1. α-germanium monotelluride, point defect Bi_Ge, 1-in-27 replacement: HSE calculated HOMO-LUMO energy gap ΔEHL 0.000 eV
2. AgCu2GaS4 in I-42m, Si substituting for Ga, 1 in 4: r²SCAN+SOC near-Fermi-level density of states (DOS, window half-width ≈ 0.4 eV) 0.602 states/eV per atom
3. NiGeP3 in Cc, neutral Ni vacancy, 30-atom cell: GGA-PBEsol near-Fermi-level density of states (DOS, window half-width ≈ 0.4 eV) 0.273 states/eV per atom
4. InPtRhSc, (100) surface slab, roughly 11 Å in thickness, outermost In sites occupied by Ga: HSE near-Fermi-level density of states (DOS, window half-width ≈ 0.2 eV) 0.305 states/eV per atom
5. tetragonal Cu4AuSc5(101) slab in P4/mmm, slab thickness = 12.7 Å: GGA-PBEsol surface energy per unit area 1.68 J/m²
6. tetragonal InCuPt2 in I4/mmm, neutral point defect V_Cu, calculated in a cell of 32 atoms: GGA-PBEsol near-Fermi-level density of states (DOS, window half-width ≈ 0.4 eV) 0.322 states/eV per atom
7. zinc silicate phase II, point defect Pt_Si, 1-in-4 replacement: mBJ total spin moment per cell 2 Bohr magnetons, largest local spin magnetic moment μ_spin 0.936 Bohr magnetons
8. Lu2Zr2O7 in C2/m, (010) surface, 9.2 Å film: HSE calculated Eg 4.98 eV
9. rhombohedral ZnV2N(11-20) slab in R-3m, slab thickness = 8.6 Å: HSE near-Fermi-level density of states (DOS, window half-width ≈ 0.2 eV) 0.440 states/eV per atom
10. monoclinic Ni3TlO6(010) slab in C2/m, slab thickness = 12.7 Å: GGA-PBEsol (remark: doubtful) surface energy per unit area 1.08 J/m²
11. tetragonal ordered In0.8Ga0.2As0.2Sb0.8(100) slab in I-4m2, slab thickness = 6.7 Å: HSE ionization potential 4.88 eV
12. tetragonal Sc4SiSe3 in I4/mmm: BEEF-vdW (remark: doubtful: it includes the strain energy of another functional's geometry) ΔHf -1.40 eV atom⁻¹
13. Ta2RuAl3 in P63/mmc: HSE near-Fermi-level density of states (DOS, window half-width ≈ 0.4 eV) 0.507 states/eV per atom
14. monoclinic Sc6GeS5(010) slab in C2/m, slab thickness = 16.5 Å: r²SCAN near-Fermi-level density of states (DOS, window half-width ≈ 0.2 eV) 0.495 states/eV per atom
15. 4Hc-tantalum diselenide, point defect Hf_Ta (site 1 of 2), 1-in-16 replacement: rVV10 near-Fermi-level density of states (DOS, window half-width ≈ 0.4 eV) 0.668 states/eV per atom
16. orthorhombic BiZn2Sr2AsF2 in Imma: r²SCAN ΔHf -1.97 eV atom⁻¹